* Mg3SbBi [P3m1], neutral Bi self-interstitial (Bi_i), under -0.8% of biaxial strain in the (0001) plane, 45-atom cell, from the pure elements: DFT (r2SCAN) (remark: doubtful: it includes the strain energy of another functional's geometry) formation energy E_f 2.65 eV
* ordered Al0.5Ga1.5O3 [Cm], neutral vacancy on the Ga sublattice (V_Ga) (site 3 of 3), 30-atom cell, from the pure elements: DFT (PBEsol) formation energy E_f 9.54 eV
* VW2N3 [P-6m2], neutral N vacancy (next to 6 W), 24-atom cell: DFT (PBEsol) average outward breathing displacement of the defect's nearest neighbours -0.027 Å, largest atomic shift in the host crystal 0.038 Å
* SnSi3 [R3m]: hybrid DFT (HSE06) calculated Eg 0.77 eV
* rock-salt barium oxide(001) slab, 5.5 Å film: DFT (r2SCAN) γ_surf 0.33 J/m²
* Ga2Al2SbAs3 [Cm]: DFT (LDA) (remark: doubtful: the gap is so narrow that the bands may be inverted) CBM effective mass 0.04 m₀
* CoAgAl2 [P4/mmm]: DFT (PBEsol) E_f -0.36 eV/atom
* CaBe2As2 [P-3m1], neutral As vacancy, 45-atom cell: DFT (r2SCAN) (remark: doubtful: the moment doesn't fit the electron count, so bands are partly filled on this k-mesh) total magnetization of the cell 0.500 Bohr magnetons, maximum local spin moment 0.025 Bohr magnetons
* CrF3 (chromium(III) fluoride) [R-3c], (10-10) facet, 7.1 Å film: DFT (r2SCAN) net spin moment 0.75 Bohr magnetons per atom
* Mg2CdZn3O6 [P3m1], substitutional Ag impurity at the Zn site (Ag_Zn) (site 1 of 3), 1 in 9: PBE0 calculated largest Eg near the Fermi energy 1.496 eV, calculated energy gap between occupied and unoccupied states 0.000 eV
* Ga4PAsSb2 [P1]: DFT (r2SCAN) density of states within about 0.4 eV of the Fermi energy 0.032 states/eV per atom
* ordered Al0.8Ga0.2N [R3m], neutral Ga-on-Al antisite (Ga_Al) (site 2 of 4), 40-atom cell: r²SCANh calculated largest Eg near the Fermi energy 4.164 eV, calculated energy gap between occupied and unoccupied states 4.164 eV